HfMoN₄W₂ (space group P3m1, trigonal), shear strain of +4.5% between the [11̄00] and [112̄0] directions by PBE => mean nearest-neighbor separation 2.190 angstrom, shortest bond length from Hf to its first coordination sphere 2.255 angstrom, distance from hafnium to the furthest atom in its first coordination sphere 2.289 angstrom